Computed values

Within DFT (PBE), cubic Fe5Mn3 (space group Im-3m, cubic) is found to have a mass density of 8.170 g/cm3, an average distance from each atom to its closest neighbor of 2.447 angstrom, a lattice constant a of 5.651 angstrom and a mean distance d_avg of the 8 nearest atoms from the Mn site of 2.447 angstrom.
Within DFT (PBEsol), ScGaAl2O6 (space group R32) (R32 order with 25% unlike pairs) is found to have a mass density of 4.572 g/cm3, an average distance from each atom to its closest neighbor of 1.923 angstrom, a lattice constant a of 4.984 angstrom and a c-axis lattice parameter of 26.81 angstrom.
Within DFT (PBEsol), cubic SrB6 (space group Pm-3m, cubic) (uniaxial [110] strain of -2.4%) is found to have a mass density of 3.518 g/cm3, an average distance from each atom to its closest neighbor of 1.873 angstrom, a shortest center-to-vertex distance in the B coordination polyhedron of 1.681 angstrom, a longest B–X distance (X = first-shell neighbor) of 1.757 angstrom and an average transverse strain of 0.656 %. Experimentally, unstrained SrB6 (cubic, Pm-3m) has a density of 3.44 g/cm³ (theoretical density from lattice).
Within DFT (PBE), tetragonal Ba2TiTaO6 (space group P4/mmm, tetragonal) is found to have a mass density of 7.332 g/cm3, an average distance from each atom to its closest neighbor of 2.185 angstrom, a lattice constant a of 4.075 angstrom, a c-axis lattice parameter of 8.176 angstrom and a mean distance d_avg of the 6 nearest atoms from the Ti site of 2.049 angstrom.
cubic Ag4I3Cl (space group Pm-3m, cubic) was studied in DFT (PBE), where its mass density equals 6.353 g/cm3, its average distance from each atom to its closest neighbor equals 3.025 angstrom, its lattice constant a equals 6.051 angstrom and its mean distance d_avg of the 6 nearest atoms from the Ag site equals 3.025 angstrom.
Within DFT (PBE), HgMnS2 (space group P3m1) is found to have a mass density of 5.396 g/cm3, an average distance from each atom to its closest neighbor of 2.485 angstrom, a lattice constant a of 4.127 angstrom, a c-axis lattice parameter of 13.34 angstrom and a mean distance d_avg of the 4 nearest atoms from the Hg site of 2.581 angstrom.
orthorhombic SnCdZnO3 (space group Imm2, orthorhombic) was studied in DFT (PBE), where its mass density equals 5.901 g/cm3, its average distance from each atom to its closest neighbor equals 2.149 angstrom, its lattice constant a equals 3.562 angstrom, its b lattice parameter equals 3.613 angstrom, its c-axis lattice parameter equals 15.06 angstrom and its mean distance d_avg of the 4 nearest atoms from the Sn site equals 2.290 angstrom.
rhombohedral Co2CuAl2 (space group R3m, rhombohedral) was studied in DFT (PBEsol), where its mass density equals 6.295 g/cm3, its average distance from each atom to its closest neighbor equals 2.468 angstrom, its lattice constant a equals 2.648 angstrom, its c-axis lattice parameter equals 30.66 angstrom and its mean distance d_avg of the 12 nearest atoms from the Co site equals 2.548 angstrom.
Within DFT (PBEsol), tetragonal EuSi3 (space group P4/mmm, tetragonal) is found to have a mass density of 5.703 g/cm3, an average distance from each atom to its closest neighbor of 2.895 angstrom, a lattice constant a of 4.094 angstrom, a c-axis lattice parameter of 4.103 angstrom and a mean distance d_avg of the 12 nearest atoms from the Si site of 2.897 angstrom.
Within DFT (PBE), monoclinic ScTaO4 (space group P2_1/c, monoclinic) is found to have a mass density of 6.682 g/cm3, an average distance from each atom to its closest neighbor of 1.968 angstrom, a lattice constant a of 7.451 angstrom, a b lattice parameter of 5.194 angstrom, a c-axis lattice parameter of 7.570 angstrom and a conventional unit-cell parameter β of 100.4 °.
Within DFT (PBEsol), vacancy-ordered double perovskite Rb2PtCl6 (space group Fm-3m) is found to have a mass density of 3.980 g/cm3, an average distance from each atom to its closest neighbor of 2.581 angstrom, a lattice constant a of 9.884 angstrom and a mean distance d_avg of the 12 nearest atoms from the Rb site of 3.498 angstrom. When Rb2PtCl6 (Fm-3m) is measured, the density is 3.94 g/cm³ (290.65 K) and a = 9.88 Å (K2PtCl6 type).
Within DFT (PBE), rhombohedral SnGeN2 (space group R3m, rhombohedral) is found to have a mass density of 5.085 g/cm3, an average distance from each atom to its closest neighbor of 1.969 angstrom, a lattice constant a of 3.200 angstrom and a mean distance d_avg of the 4 nearest atoms from the Sn site of 2.450 angstrom.
trigonal WSnS3Te (space group P3m1, trigonal) was studied in PBE+D3(BJ), where its mass density equals 6.928 g/cm3, its average distance from each atom to its closest neighbor equals 2.560 angstrom, its lattice constant a equals 3.453 angstrom, its c-axis lattice parameter equals 12.22 angstrom and its mean distance d_avg of the 6 nearest atoms from the Sn site equals 2.577 angstrom.
tetragonal Ba3HfPb2O9 (space group P4/mmm, tetragonal) was studied in DFT (r2SCAN), where its mass density equals 8.289 g/cm3, its average distance from each atom to its closest neighbor equals 2.286 angstrom, its lattice constant a equals 4.250 angstrom, its c-axis lattice parameter equals 12.74 angstrom and its mean distance d_avg of the 6 nearest atoms from the Pb site equals 2.136 angstrom.
Within DFT (PBE), rhombohedral Sc3GaO6 (space group R3, rhombohedral) is found to have a mass density of 4.366 g/cm3, an average distance from each atom to its closest neighbor of 2.025 angstrom, a lattice constant a of 5.287 angstrom, a c-axis lattice parameter of 14.16 angstrom and a mean distance d_avg of the 6 nearest atoms from the Sc site of 2.137 angstrom.
Within DFT (PBE), β-CoGa is found to have a mass density of 8.845 g/cm3, an average distance from each atom to its closest neighbor of 2.503 angstrom, a lattice constant a of 2.891 angstrom and a mean distance d_avg of the 8 nearest atoms from the Ga site of 2.503 angstrom. Measurements on it find a = 2.875 Å (B2).